Simulation summary

a dielectric-dependent hybrid with spin–orbit coupling gives the β-AlIn0.5Ga0.5O3/β-Al0.75In0.5Ga0.75O3 heterojunction, pseudomorphic on β-In0.5Ga1.5O3(001) (remark: this method failed a lab check: barrier for holes) a valence band lineup (β-AlIn0.5Ga0.5O3 measured from β-Al0.75In0.5Ga0.75O3) of -0.160 eV. r2SCAN+rVV10 with HSE06 band edges predicts that the Pnma GdAlO3(001)/Cc Cu2SnS3(010) heterojunction (remark: 4f levels left out) has a valence band lineup (GdAlO3 measured from Cu2SnS3) of -3.26 eV and a conduction band lineup (GdAlO3 measured from Cu2SnS3) of 2.97 eV. r2SCAN+rVV10 with HSE06 band edges gives the R-3m KBiS2(10-14)/P4mm BaTiO3(210) heterojunction a valence band lineup (KBiS2 measured from BaTiO3) of 1.24 eV and a conduction band lineup (KBiS2 measured from BaTiO3) of -0.350 eV. r2SCAN+rVV10 with HSE06 band edges predicts that the Immm Li2PdO2(001)/P63mc ZnO(10-10) heterojunction has a valence band lineup (Li2PdO2 measured from ZnO) of 0.923 eV and a conduction band lineup (Li2PdO2 measured from ZnO) of 1.65 eV. r2SCAN+rVV10 gives P63/mmc Cd(0001) on Fm-3m Na2O(111), fit 2 a smallest cross-interface atomic separation of 2.29 angstrom and an interface dipole potential of 2.06 eV. r²SCAN predicts that α-quartz-type gallium arsenate(10-11) [P3121] has a specific surface energy of 0.95 J/m2. r2SCAN+rVV10 predicts that the Im-3m Li(110)/C2/c Cu6Sn5(100) interface has a separation work of 1.88 J/m2, a smallest cross-interface atomic separation of 2.55 angstrom and a contact potential difference V_CPD of -1.39 eV. r2SCAN+rVV10 with HSE06 band edges gives the R3m Ga3PO7(11-20)/P42/mnm SnO2(100) heterojunction a valence band lineup (Ga3PO7 measured from SnO2) of 0.371 eV and a conduction band lineup (Ga3PO7 measured from SnO2) of 2.99 eV. r2SCAN+rVV10 predicts that the 4H SiC(10-10)/P63/mmc BaAgSb(10-10) interface has a separation work of 0.920 J/m2, a smallest cross-interface atomic separation of 2.30 angstrom and an interface dipole potential of 0.711 eV. r2SCAN+rVV10 predicts that I4/mmm In(110) on P63/m Nb3Se4(10-10) has a separation work of 1.24 J/m2, a smallest cross-interface atomic separation of 2.96 angstrom and a contact potential difference V_CPD of 0.391 eV. r2SCAN+rVV10 gives the P42/mnm RuO2(100)/Pm-3m CsPbCl3(110) interface a smallest cross-interface atomic separation of 2.25 angstrom and an interface dipole potential of 0.521 eV. r2SCAN+rVV10 gives the P63/mmc Ta2GaC(0001)/P63mc CdS(0001)A interface (remark: this method failed a lab check: work of separation) a separation work of 2.44 J/m2. r2SCAN+rVV10 predicts that Fm-3m SrF2(111) on I-42d SiO2(001) has a smallest cross-interface atomic separation of 1.62 angstrom and an interface dipole potential of -3.47 eV. r2SCAN+rVV10 with HSE06 band edges gives YF3(111) covered by Cd(0001) a φ_Bn of 3.88 eV. r2SCAN+rVV10 with HSE06 band edges predicts that the 2D heterostructure SbI3/BiOBr has a conduction band lineup (SbI3 measured from BiOBr) of 0.820 eV. r2SCAN+rVV10 with HSE06 band edges predicts that P42/mnm MoO2(100)/C2/c SrSiO3(10-1) (remark: this method failed a lab check: a barrier's change between two metals on one substrate) has a φ_Bn of 2.57 eV and a φ_Bp of 3.89 eV.